Task: estimate the LDA result for the (001) CrB-type SrGe surface (18.6 Å thick layer) (remark: doubtful: it includes the strain energy of another functional's geometry).
Answer: surface formation energy 0.74 J/m2

Task: estimate the PBEsol result for the (100) YAg2GaAl surface (#129) (6.2 Å thick layer).
Answer: surface formation energy 1.34 J/m2

Q: What does MS0 give for the (110) ZrWO4 surface (#141) (5.2 Å thick layer) (remark: doubtful: it includes the strain energy of another functional's geometry)?
A: The surface formation energy is 1.27 J/m2.

Q: What does HSE06 give for the (010) Pd2B surface (#58) (12.7 Å thick layer) (remark: doubtful: it includes the strain energy of another functional's geometry)?
A: The surface formation energy is 1.62 J/m2.

Task: estimate the r2SCAN result for the (110) surface of Sc5CoAg4 (P4/mmm) (9.2 Å film).
Answer: surface formation energy 1.30 J/m2

Q: What does PBEsol give for the (101) scheelite-type SmVO4 surface (9.3 Å thick layer)?
A: The surface formation energy is 0.81 J/m2.

Task: estimate the LDA result for the (110) L21-TiNi2Al surface (8.2 Å thick layer) (remark: doubtful: it includes the strain energy of another functional's geometry).
Answer: surface formation energy 2.17 J/m2

Task: estimate the optB86b-vdW result for the (11-20) MgCdSTe surface (#160) (10.8 Å thick layer) (remark: doubtful: it includes the strain energy of another functional's geometry).
Answer: surface formation energy 0.40 J/m2

Task: estimate the optB88-vdW result for the (100) HfO2 surface (#137) (7.1 Å thick layer) (remark: doubtful: it includes the strain energy of another functional's geometry).
Answer: surface formation energy 1.46 J/m2

Task: estimate the HSE06 result for the (110) Ag4Zn5Al surface (#123) (5.9 Å thick layer) (remark: doubtful: it includes the strain energy of another functional's geometry).
Answer: surface formation energy 0.91 J/m2

Q: What does PBEsol give for the (11-20) surface of Ti3NbC2N2 (R3m) (7.6 Å film)?
A: The surface formation energy is 3.28 J/m2.

Task: estimate the PBEsol result for the (100) CaRh2GaSi surface (#107) (6.2 Å thick layer).
Answer: surface formation energy 1.76 J/m2